{"compound": "Li4Ga3AlGe4", "space_group": "P-4m2, tetragonal", "method": "PBEsol", "net magnetic moment [μB/atom]": 0.00}
{"compound": "VWN3", "space_group": "Fddd", "method": "r²SCAN", "remark": "the magnetic order is undecided", "net magnetic moment [μB/atom]": 0.03}
{"compound": "Cu2HgSn2O4", "space_group": "P-3m1, trigonal", "method": "r2SCAN+rVV10", "net magnetic moment [μB/atom]": 0.00}
{"compound": "Mg7Zn2Fe21O39N", "space_group": "Cm", "method": "r²SCAN", "net magnetic moment [μB/atom]": 0.93}
{"compound": "Ba3Ta4TcO15", "space_group": "P4/mbm, tetragonal", "method": "HSE06", "remark": "the magnetic order is undecided", "net magnetic moment [μB/atom]": 0.00}
{"compound": "La3MnN5", "space_group": "I4/mcm", "method": "r²SCAN", "net magnetic moment [μB/atom]": 0.11}
{"compound": "SrZr(BO3)2", "space_group": "R-3, rhombohedral", "method": "r²SCAN", "net magnetic moment [μB/atom]": 0.00}
{"compound": "Au2RuMoO6", "space_group": "P3, trigonal", "method": "r²SCAN", "remark": "the magnetic order is undecided", "net magnetic moment [μB/atom]": 0.06}
{"compound": "Cr2SnSe5", "space_group": "P-1, triclinic", "method": "r2SCAN+rVV10", "net magnetic moment [μB/atom]": 0.00}
{"compound": "Mg2Mo3O8", "space_group": "P63mc", "method": "HSE06", "net magnetic moment [μB/atom]": 0.00}
{"compound": "Al2O3", "space_group": "Cmc2_1, orthorhombic", "method": "r²SCAN", "net magnetic moment [μB/atom]": 0.00}
{"compound": "HgNi3O4", "space_group": "Pmmm, orthorhombic", "method": "r2SCAN+U", "net magnetic moment [μB/atom]": 0.00}
{"compound": "Zn2Ga2O5", "space_group": "I4/mmm, tetragonal", "method": "r²SCAN", "net magnetic moment [μB/atom]": 0.00}
{"compound": "PdAuIn2", "space_group": "Fm-3m, cubic", "method": "r2SCAN+rVV10", "net magnetic moment [μB/atom]": 0.00}
{"compound": "Ni2Pd2H", "space_group": "P4/mmm, tetragonal", "method": "PBEsol", "net magnetic moment [μB/atom]": 0.32}
{"compound": "TaPd2Ge3", "space_group": "Pmn2_1, orthorhombic", "method": "r²SCAN", "net magnetic moment [μB/atom]": 0.00}